Simulation summary

RPBE//rev-vdW-DF2 predicts that H2 adsorbed on Ir(111) precovered with 7.8 NH per nm² (1.03 nm² cell) (remark: the same calculation in rev-vdW-DF2 missed its lab check on clean surfaces; the layer rearranges into a lower form than its reference) has an adsorption energy (negative if bound) of 0.00 eV and a change in adsorption energy from the clean surface (positive if weaker) of -0.02 eV.

optB88-vdW//rev-vdW-DF2 predicts that HBr on Si-terminated Mo3Si(110) with 7.4 Br atoms per nm² preadsorbed (surface cell area 1.35 nm²) (remark: the same calculation in rev-vdW-DF2 missed its lab check on clean surfaces) has an adsorption energy (negative if bound) of -0.30 eV.

HSE06-D3//r2SCAN+rVV10 gives N2H4 adsorbate on hydroxylated monoclinic HfO2(-111) with surface densities of 2.3 nm⁻² terminal OH, 2.3 nm⁻² bridging OH and 2.3 nm⁻² H2O (non-dissociative adsorption, θ = 0.76 nm⁻²) (remark: not checked against measurements) an adsorption energy (negative if bound) of -1.45 eV.

r2SCAN+rVV10//rev-vdW-DF2 predicts that SiH3CH3 adsorbed on Ni/Si-terminated NiSi(111) precovered with 2.6 PF3 per nm² (1.16 nm² cell) (remark: the same calculation in rev-vdW-DF2 missed its lab check on clean surfaces) has an adsorption energy (negative if bound) of -0.44 eV and a change in adsorption energy from the clean surface (positive if weaker) of -0.02 eV.

RPBE-D3//r2SCAN+rVV10 gives W(CO)6 on Si(111) terminated by one Cl atom per surface Si atom (non-dissociative adsorption, θ = 0.87 nm⁻²) (remark: not checked against measurements) an adsorption energy (negative if bound) of -0.31 eV.

r2SCAN+rVV10//rev-vdW-DF2 gives H2O on acac-precovered Rh(111) (1.9 acac/nm²) (1.57 nm² cell, acac: acetylacetonate) (remark: the same calculation in rev-vdW-DF2 missed its lab check on clean surfaces; the slab's lower magnetic state isn't used) an adsorption energy (negative if bound) of -0.96 eV.

HSE06-D3//r2SCAN+rVV10 predicts that EtSH adsorbed on GaN(10-10), with one NH2 on each top Ga and one H on each top N (coverage 1.01 per nm², intact) (remark: not checked against measurements) has an adsorption energy (negative if bound) of -0.55 eV.

RPBE//rev-vdW-DF2 predicts that Ru(acac)3 adsorbed on Zn-precovered Ru(0001) (15.7 Zn/nm²) (1.59 nm² cell, acac: acetylacetonate) (remark: the same calculation in rev-vdW-DF2 missed its lab check on clean surfaces) has an adsorption energy (negative if bound) of 0.29 eV.

rev-vdW-DF2 predicts that SiCl4 adsorbed on Si-terminated tetragonal MoSi2(112) precovered with 3.6 (Cp) per nm² (1.65 nm² cell) (remark: this method missed its lab check on clean surfaces; the search may have missed a lower arrangement of the layer) has an adsorption energy (negative if bound) of -0.37 eV.

r2SCAN+rVV10//rev-vdW-DF2 gives chd adsorbed on Mo(110) precovered with 3.6 PF3 per nm² (1.12 nm² cell, chd: 1,3-cyclohexadiene) (remark: the same calculation in rev-vdW-DF2 missed its lab check on clean surfaces) an adsorption energy (negative if bound) of -3.01 eV and a change in adsorption energy from the clean surface (positive if weaker) of 0.03 eV.

RPBE//rev-vdW-DF2 predicts that Ni(CH2CHCH2)2 adsorbed on Al/Ni-terminated NiAl(110) precovered with 2.1 CH2CHCH2 per nm² (0.94 nm² cell) (remark: the same calculation in rev-vdW-DF2 missed its lab check on clean surfaces) has an adsorption energy (negative if bound) of 1.19 eV and a change in adsorption energy from the clean surface (positive if weaker) of 0.63 eV.

RPBE//rev-vdW-DF2 gives Al(CH3)2Cl adsorbed on Al-terminated θ-CuAl2(001) precovered with 3.8 (Cp) per nm² (surface cell area 1.83 nm²) (remark: the same calculation in rev-vdW-DF2 missed its lab check on clean surfaces; the surface itself rearranges; an adsorbed state may be short-lived; the search may have missed a lower arrangement of the layer) an adsorption energy (negative if bound) of -0.07 eV.